Calculated properties

crystal & space group & case & method & heat of formation [eV per atom] \\
\hline
monoclinic ordered InSe0.75S0.25 & Pm & freestanding sheet, 1L & rVV10 & -0.44 \\
monoclinic Sr4PdAu3Zn4 & Pm & - & DFT (r2SCAN) & -0.60 \\